Simulation summary

When ScPb₂TaO₆ [Amm2] (biaxially strained by +4.5% in the (100) plane, cell otherwise fixed) is calculated with SevenNet-0+D3(BJ) (machine-learned potential), the total energy per atom referenced to zero strain is 33.31 meV atom⁻¹ and the average of the two in-plane principal stresses (tension taken as positive) is 7.087 GPa.
We ran PBEsol on In4As3Sb [Amm2] (-4.5% biaxial strain in the (001) plane) and found that its total energy per atom referenced to zero strain is 28.66 meV atom⁻¹ and its average of the two in-plane principal stresses (tension taken as positive) is -3.577 GPa.
We ran PET-OMat-S (machine-learned potential) on low quartz (SiO₂) (biaxially strained by -3% in the (0001) plane, cell otherwise fixed) and found that its total energy per atom referenced to zero strain is 7.763 meV atom⁻¹ and its average of the two in-plane principal stresses (tension taken as positive) is -3.176 GPa.
When BC₂N [P222₁] (under uniaxial strain of +2% in the [001] direction, other dimensions fixed) is calculated with MACE-MPA-0+D3(BJ) (machine-learned potential), the total energy per atom referenced to zero strain is 4.637 meV atom⁻¹ and the uniaxial stress (tension positive) is 12.44 GPa.
When GeSi₅N₈ [Pm] ((001)-plane biaxial strain: -1%) is calculated with PBEsol (remark: doubtful), the total energy per atom referenced to zero strain is 3.078 meV atom⁻¹.
We ran PET-MAD-S 1.6 (machine-learned potential) on SnGe₆C [P3m1] (under uniaxial strain of +2% in the [0001] direction) and found that its total energy per atom referenced to zero strain is 4.107 meV atom⁻¹ and its uniaxial stress (tension positive) is 3.030 GPa.
When Sb₄GaVO₁₀ [Cm] ((001)-plane biaxial strain: -1.6%) is calculated with PET-OMat-S (machine-learned potential), the total energy per atom referenced to zero strain is 2.641 meV atom⁻¹ and the average of the two in-plane principal stresses (tension taken as positive) is -1.771 GPa.
We ran PBE on AlNbO₄ [Imm2] (biaxially strained by +3% in the (001) plane, cell otherwise fixed) and found that its total energy per atom referenced to zero strain is 24.23 meV atom⁻¹ and its average of the two in-plane principal stresses (tension taken as positive) is 7.249 GPa.
We ran MACE-MPA-0 (machine-learned potential) on Ba₃HfTi₂O₉ [P4mm] (under uniaxial strain of -1% in the [001] direction) (remark: doubtful) and found that its total energy per atom referenced to zero strain is 0.424 meV atom⁻¹ and its uniaxial stress (tension positive) is -1.098 GPa.
We ran EAM (force field) on W₃Ta₃PtAg [Pmmm] ((001)-plane biaxial strain: -0.75%) (remark: doubtful: it relaxed to a cell whose proportions differ from the given one's by over 8%) and found that its total energy per atom referenced to zero strain is 2.205 meV atom⁻¹ and its average of the two in-plane principal stresses (tension taken as positive) is -2.788 GPa.
We ran PET-MAD-S 1.6+D3(BJ) (machine-learned potential) on Bi₃SbTe₆ [R3m] (biaxially strained by -3% in the (0001) plane, cell otherwise fixed) and found that its total energy per atom referenced to zero strain is 15.50 meV atom⁻¹ and its average of the two in-plane principal stresses (tension taken as positive) is -2.613 GPa.
When Ge₂Bi₂Te₅ [Cm] ((100)-plane biaxial strain: -2%) is calculated with PET-OMat-S (machine-learned potential), the total energy per atom referenced to zero strain is 6.230 meV atom⁻¹ and the average of the two in-plane principal stresses (tension taken as positive) is -1.518 GPa.